DFT results

Compound, Space group, Case, Theory, Formation energy [eV]
Mg3HgS4, Cmmm, "neutral Mg vacancy (site 2 of 2), 32-atom cell, from the pure elements", r²SCAN+D3(BJ), 5.21